First-principles data

## MeNH2 adsorbed on bare NiAl(110), non-dissociative adsorption, θ = 1.08 nm⁻²
RPBE results
shortest bond from adsorbate N to surface Al: 2.15 Å

## gas-phase ion-pair formation e⁻ + ZrF4(OMe2) → ZrF4⁻ + Me2O⁺ + e⁻
r2SCAN-D4//ωB97X-D3(BJ) results
remark: not checked against measurements
thermochemical threshold energy at 0 K: 9.73 eV

## O2CH⁺ (isomerized) + Mo + 2e⁻ channel in electron-impact ionization of gas-phase Mo(O2CH)
B2GP-PLYP-D3(BJ)//ωB97X-D3(BJ) results
remark: not checked against measurements
thermochemical threshold energy at 0 K: 11.29 eV

## superlattice intrinsic stacking fault on (1 1 1) with displacement vector 1/3[-1 -1 2] in L12 Al3Lu
PBEsol + Landauer transport results
remark: the same calculation in r2SCAN missed its lab check on pure metals' clean boundaries
specific resistance: 0.632 fΩ m²
mean electron reflection probability: 26.7 %
Landauer conductance per area: 0.4229 ×10¹⁵ S/m²